compound & case & functional & remark & result \\
\hline
α-cristobalite SiO2(101) with single silanols (one OH per surface Si) at 4.9 per nm² & reaction O-Si(nPr)(OMe)2* + H → O-Si(nPr)(OMe)* + MeOH (ligand's removal by a hydrogen atom; following O-H* + Si(nPr)(OMe)3 → O-Si(nPr)(OMe)2* + MeOH; the grafted Si is bonded to one O of the surface), 1.63 nm² cell & HSE06-D3(BJ)//r2SCAN+rVV10 & not checked against measurements & E_a from the adsorbed state 1.36 eV; ΔE_TS with reactants at infinite separation as reference 1.34 eV; reverse barrier height with respect to the products in their adsorbed state 0.88 eV; effective energy barrier including the desorption step (largest climb from any state to any later state) 1.36 eV \\
(110) surface of silicon with every outermost atom terminated by a single hydrogen atom & etch step (*Si)SiF3 + HF(g) + NH3(g) → *SiH + NH3(g) + SiF4(g) (HF breaking the last Si-Si back bond, with NH3 as the proton's relay; once the site has reacted with 2 HF), 1.25 nm² cell & HSE06-D3(BJ)//r2SCAN+rVV10 & r2SCAN+rVV10 missed its lab check on barriers & activation barrier (from an intermediate) 0.36 eV; saddle-point energy relative to the separated-reactant asymptote -0.31 eV; overall E_a (max. rise from any state to a later one, incl. desorption) 0.59 eV \\
Cl-covered Si(001)-2×1 & reaction SiCl2(g) + Cl* → SiCl3* (insertion in a surface bond) at a surface Ge atom next to Ge, 2.36 nm² cell & ωB97M-V//r2SCAN+rVV10 with a CCSD(T) cluster correction & not checked against measurements & E_a from the adsorbed state 0.39 eV; ΔE_TS with reactants at infinite separation as reference 0.08 eV; reverse activation energy 2.12 eV; E_a,overall (largest energy increase from any state to a later one) 0.39 eV \\
Cu2O(100) with 5.6×10¹⁴ cm⁻² bridging OH (copper native oxide model) & reaction O-H* + MoCl5 → O-MoCl4* + HCl at a full inhibitor layer of butylphosphonic acid (bound by BuPO3H2 + OH* → PC4H10O3* + H2O; 5.6 per nm²), less one molecule per cell,, 1.43 nm² cell & optB88-vdW//r2SCAN+rVV10 & not checked against measurements; a higher saddle may lie on the way; a surface atom is drawn up, over an unknown barrier; an unconfirmed saddle; its electronic state is in doubt; the adsorbed precursor is ionized, so this holds only at about one per cell; the reference layer relaxed to a lower form & activation barrier relative to the adsorbed state 1.31 eV \\
amorphous Si3N4 with 4.3 NH2 and 4.3 NH per nm² & reaction N-H* + Ru(PhEt)(Et-chd) → N-Ru(Et-chd)(PhEt·H)* (Ru(PhEt)(Et-chd) = (1-ethyl-1,4-cyclohexadiene)(ethylbenzene)ruthenium), 1.16 nm² cell & rev-vdW-DF2//r2SCAN+rVV10 & r2SCAN+rVV10 missed its lab check on barriers; a lower path may exist; crowded by its periodic images; its edge-sharing tetrahedra may be unusually reactive; one patch of a glass that a learned potential made; the adsorbed and transition states count from slightly different forms of the surface; the reference surface relaxed to a lower form; the slab has a lower form & activation barrier relative to the adsorbed state 1.93 eV \\